r²SCAN predicts that MgCo2BiO6 (space group R3) (at 16 GPa) has a mean atomic volume of 9.3 Å³/atom.